PdO2 (P42/mnm), (001) surface, ending in half a plane of PdO2 over PdO2 | DFT (r2SCAN) | outward displacement of the outermost Pd atoms relative to the slab centre: -0.10 angstrom | outward displacement of the outermost O atoms relative to the slab centre: -0.02 angstrom
InGeSe (R-3m), substitutional N impurity at the Se site | r2SCAN+rVV10 with HSE06 band edges | charge-state transition level (0/−) referenced to the VBM: 0.02 eV | charge-state transition level (0/−) under the CBM: 0.72 eV
4H-AlN, substitutional P impurity at the N site, site 2a: 0 0 0.31 | hybrid DFT (HSE06) (remark: further charges may be stable) | charge-state transition level (3+/+) referenced to the VBM: 0.28 eV | charge-state transition level (3+/+) under the CBM: 5.03 eV | charge-state transition level (+/0) referenced to the VBM: 0.95 eV | charge-state transition level (+/0) under the CBM: 4.36 eV
Si2ON2 (Cmc21), interstitial H | r2SCAN with HSE06 band edges | charge-state transition level (+/−) referenced to the VBM: 3.86 eV | charge-state transition level (+/−) under the CBM: 2.75 eV
AgMgGaSe3 (Cm), Li on Mg's site, in the growth that favours it most | r2SCAN+rVV10 with HSE06 band edges (remark: further charges may be stable) | formation energy in the -1 charge state with the Fermi level at the valence band maximum: 0.64 eV
(100)-oriented Sn3Gd8O8 surface (C2/m), Sn-terminated, with O beneath and, on the other side, O-terminated, with Gd beneath | DFT (r2SCAN) | average surface formation energy: 0.98 J m⁻² | average of the principal surface stresses (mean of both faces, tension positive): 0.1 N/m
(011)-oriented ordered Sn0.25Ge0.75O2 surface (Immm), terminated by 2 O, with SnGe beneath, from the bulk band edges | DFT (r2SCAN) | ionisation energy: 8.34 eV
Mg2CoH5 (P4/nmm), (201) surface, ending in 2 H (out of CoH4) over half a plane of Mg2H2, CoH2 (out of CoH4) and 2 Mg, from the bulk band edges | DFT (r2SCAN) | electron affinity (EA): 3.19 eV
HfSnS3 (Pnma), Nb on Hf's site | r2SCAN+rVV10 with HSE06 band edges | number of unpaired electrons (q = +1): 0.00 | number of unpaired electrons (q = 0): 1 | number of unpaired electrons (q = -1): 2 | number of unpaired electrons (q = -2): 3
Cd3BeTe4 (I-42m), interstitial H | r2SCAN+rVV10 with HSE06 band edges | zero-phonon line (ZPL) for hole capture at q = 0: 1.29 eV | Franck–Condon shift for hole capture at charge 0: 0.69 eV | average phonon energy for hole capture in charge state 0: 128 meV | classical barrier for nonradiative hole capture in charge state 0: 0.13 eV
(10-10)-oriented Mo15S19 surface (P63/m), terminated by S (out of MoS), with 2 S, 2 Mo (out of 3 Mo), Mo (out of 3 Mo), 2 S, Mo (out of MoS) and 2 S beneath | DFT (r2SCAN) | direction-averaged surface stress (tensile positive): 0.1 N/m
YP5 (P21/m), P vacancy, Wyck. 4f, x/a = 0.29, y/b = 0.53, z/c = 0.4 | DD-RSH-CAM | charge-state transition level (+/0) referenced to the VBM: 0.60 eV | charge-state transition level (+/0) under the CBM: 0.04 eV
columbite-type Nb2MgO6, Nb self-interstitial | DD-RSH-CAM | charge-state transition level (2+/+) referenced to the VBM: 4.24 eV | charge-state transition level (2+/+) under the CBM: 2.30 eV | charge-state transition level (+/0) referenced to the VBM: 4.60 eV | charge-state transition level (+/0) under the CBM: 1.93 eV | charge-state transition level (0/−) referenced to the VBM: 5.13 eV | charge-state transition level (0/−) under the CBM: 1.40 eV
Sr2CuWO6 (I4/m), (001) surface, ending in O over 2 Sr, from the bulk band edges | DFT (r2SCAN) | electron affinity (EA): 2.79 eV
ZnC2O4 (P21/c), O vacancy, Wyckoff 4e, x = 0.36, y = 0.71, z = 0.64 | hybrid DFT (HSE06) (remark: further charges may be stable) | charge-state transition level (2+/0) referenced to the VBM: 2.07 eV | charge-state transition level (2+/0) under the CBM: 3.11 eV | charge-state transition level (0/−) referenced to the VBM: 4.21 eV | charge-state transition level (0/−) under the CBM: 0.97 eV | charge-state transition level (−/2−) referenced to the VBM: 4.59 eV | charge-state transition level (−/2−) under the CBM: 0.59 eV
(114)-oriented Ag4La3Si4 surface (Immm), Si-terminated, with Si and LaAg beneath | DFT (r2SCAN) | surface energy σ: 1.07 J m⁻²
(100)-oriented Ti2CaO5 surface (Pbam), terminated by 2 O, with Ca and TiO2 beneath | DFT (r2SCAN) | surface energy σ: 1.10 J m⁻²
La6Sb5Te (C2/m), (131) surface, ending in La6Sb5Te over La6Sb5Te | r2SCAN+rVV10 | surface energy σ: 0.67 J m⁻²
(011)-oriented GaNaBr4 surface (Pnma), Br-terminated, with Br and Br beneath | r2SCAN+rVV10 | outward displacement of the outermost Br atoms relative to the slab centre: -0.16 angstrom
beta-Al2Ca3N4, substitutional Mg impurity at the Al site, defect formation energy minimized over growth conditions | r2SCAN with HSE06 band edges (remark: further charges may be stable) | defect formation energy at mid-gap: 0.36 eV
(010)-oriented ordered Ga0.25Al0.75N surface (Pmn21), GaAlN2-terminated, with Al2N2 beneath | DFT (r2SCAN) | surface energy σ: 2.18 J m⁻²
(10-10)-oriented Ir2NiBa3O9 surface (P63/mmc), terminated by a half-occupied layer of Ba2Ni2, with O beneath | DFT (r2SCAN) | direction-averaged surface stress (tensile positive): 0.0 N/m
(011)-oriented In2Mg5Sc surface (Amm2), MgIn-terminated, with ScMg beneath and, on the other side, MgIn-terminated, with 2 Mg beneath | DFT (r2SCAN) | average surface formation energy: 0.79 J m⁻² | average of the principal surface stresses (mean of both faces, tension positive): 0.6 N/m
(120)-oriented wurtz-stannite FeCu2SiS4 surface, CuS-terminated, with FeS and CuS beneath | DFT (r2SCAN) | outward displacement of the outermost Cu atoms relative to the slab centre: -0.53 angstrom | outward displacement of the outermost S atoms relative to the slab centre: 0.06 angstrom
BeCd3S4 (I-42m), Cd-on-S antisite | r2SCAN with HSE06 band edges | number of unpaired electrons (q = +2): 0.00 | number of unpaired electrons (q = +1): 1 | number of unpaired electrons (q = 0): 0.00
Hg3CdS4 (I-42m), (110) surface, ending in Hg2S2 over HgCdS2, from the bulk band edges | r2SCAN+rVV10 | electron affinity (EA): 5.80 eV
(021)-oriented K2TeOF4 surface (Cmcm), K-terminated, with KOF2 beneath | DFT (r2SCAN) | outward displacement of the outermost K atoms relative to the slab centre: -0.27 angstrom
inverse spinel SnZn2O4 (Imma), substitutional Li impurity at the Zn site, Wyckoff site 4c, atomic coordinates 0.25, 0.25, 0.25 | r2SCAN with HSE06 band edges (remark: further charges may be stable) | charge-state transition level (0/−) referenced to the VBM: 0.76 eV | charge-state transition level (0/−) under the CBM: 2.06 eV
SnAcRbS3 (P21/m) | r2SCAN+rVV10 | cell volume per atom: 33.6 Å^3/atom
rock-salt SrS (Fm-3m), interstitial S | r2SCAN+rVV10 with HSE06 band edges | number of unpaired electrons (q = +2): 0.00 | number of unpaired electrons (q = +1): 1 | number of unpaired electrons (q = 0): 0.00 | number of unpaired electrons (q = -2): 0.00
C4H8Li2O8 (P-1), C vacancy, 2i position, fractional coordinates 0.38, 0.84, 0.17 | r2SCAN+rVV10 with HSE06 band edges (remark: further charges may be stable) | zero-phonon line (ZPL) for hole capture at q = -1: 4.97 eV | Franck–Condon shift for hole capture at charge -1: 3.18 eV | emission peak energy for radiative hole capture in charge state -1: 1.79 eV | photoluminescence linewidth at 300 K for recombination of a valence-band hole with the defect in charge state -1: 1.26 eV
K4(H2P2O7)2·H2O (C2/c), substitutional F impurity at the O site, Wyckoff 4e, x = 0, y = 0.5, z = 0.25 | DD-RSH-CAM | charge-state transition level (+/−) referenced to the VBM: 6.93 eV | charge-state transition level (+/−) under the CBM: 3.52 eV